Simulation summary

| Compound | Space group | System | Method | Remark | Result |
|---|---|---|---|---|---|
| Ge₇C | Cm, No. 8 | (010) facet, 9.5 Å thick layer | DFT (r2SCAN) | - | E_vac − E_CBM 4.62 eV |
| Cu₄Al | R3̄m, No. 166 | (0001) facet, 10.4 Å thick layer | WC | doubtful: it includes the strain energy of another functional's geometry | surface energy γ 1.63 J/m2 |